Simulation summary

We ran rSCAN on InGaSe2 (Cm) (remark: doubtful: it includes the strain energy of another functional's geometry) and found that its formation energy is -0.58 eV/atom.
We ran LDA on MgCu2SiSe4 (I-42m) and found that its formation energy is -0.51 eV/atom.
When BeAg2SnTeSe3 (P1) is calculated with r²SCAN, the formation energy is -0.39 eV/atom.
When KYSeTe (R3m) is calculated with r²SCAN, the formation energy is -1.86 eV/atom.
When Hg3Ga3Te2SeI3 (P31m) is calculated with LDA, the formation energy is -0.45 eV/atom.
We ran PET-OMAD-S (machine-learned potential) on Nb2VMo (F-43m) and found that its formation energy is -0.02 eV/atom.
When ZrAgAl (P-6m2) is calculated with LDA, the formation energy is -0.35 eV/atom.
We ran r²SCAN on Mg5CdSe6 (Cm) and found that its formation energy is -1.35 eV/atom.
When HfZrN (Cmmm) is calculated with PET-OMAD-S (machine-learned potential), the formation energy is -1.41 eV/atom.
We ran r²SCAN on Hf3V3C5N (P4/mmm) and found that its formation energy is -0.81 eV/atom.
We ran WC on CdHgSeTe (Pm) (remark: doubtful: it includes the strain energy of another functional's geometry) and found that its formation energy is -0.31 eV/atom.
We ran PET-OMAD-S (machine-learned potential) on ScMo5 (Cmmm) and found that its formation energy is 0.00 eV/atom.
When HfWB2 (Amm2) is calculated with PET-OMAD-S (machine-learned potential), the formation energy is -0.70 eV/atom.
When Ta2RuRh (Fm-3m) is calculated with SG4, the formation energy is -0.24 eV/atom.
When LiZrIrSn (F-43m) is calculated with RPA@r2SCAN, the formation energy is -0.84 eV/atom.
When K2PbI4 (C2/m) is calculated with BLYP, the formation energy is -1.24 eV/atom.